{"formula": "β-phase Si3N4 (0001) surface with areal densities of 6.0 NH2/nm² and 6.0 NH/nm²", "case": "band of the symmetric N-H stretch of weakly hydrogen-bonded NH2 bonded to Si (3 modes per cell) at the reacting site before the step N-H* + HfCp(NMe2)3 → N-Hf(C5H5)(NMe2)2* + HNMe2, in-plane cell area of 1.5 nm²", "xc": "PBEsol", "remark": "not checked against measurements", "infrared intensity (per cell, field normal to the surface) [km/mol]": 5.6}
{"formula": "α-cristobalite SiO2(101) with 4.9 OCH3 per nm²", "case": "band of the O-C stretch of CH3 bonded to O (mixed with the Si-O stretch of O bonded to C and Si; skeletal bend at Si bonded to four O; 8 modes per cell), 1.6 nm² cell", "xc": "PBEsol", "remark": "not checked against measurements; rough, from few k-points", "infrared intensity (per cell, summed over both in-plane directions) [km/mol]": 210}